Computed values

Within rev-vdW-DF2, Ru(0001) under a methylated silica monolayer that faces it with 2 metal-bound oxygens and 2 hydroxyl groups per Si8O12 cell (a model of a low-k dielectric) (remark: not checked against measurements; an idealized interface) is found to have an energy gained as the hydroxylated monolayer bonds to the metal and releases H2 (positive if favorable) of 0.422 J/m².